First-principles data

Q: What does r²SCAN give for A15 Nb3Pt in Pm-3n (-1% biaxial strain in the (001) plane)?
A: The DOS within ~0.2 eV of EF is 1.179 states/eV per atom, the energy difference ΔE with respect to the unstrained lattice is 5.350 meV/atom and the average in-plane stress (tensile positive) is -4.779 GPa.

Task: estimate the PBEsol result for ordered Ta₀.₅Nb₀.₅P in P6̄m2 (biaxially strained by +0.75% in the (0001) plane).
Answer: length of lattice vector a 3.313 Å, c lattice constant 6.605 Å, volumetric mass density 8.880 g cm⁻³, ⟨dNN⟩ 2.526 Å, minimum first-shell distance around Nb 2.525 Å and largest Nb–ligand distance in the first coordination shell 2.525 Å

Task: estimate the AM05 result for Mo5B2Si in I4/mcm (at 20 GPa).
Answer: DOS within ~0.4 eV of EF 0.567 states/eV per atom

Task: estimate the PBEsol result for GeSnO4 in P21/m.
Answer: average volume per atom 12 Å³/atom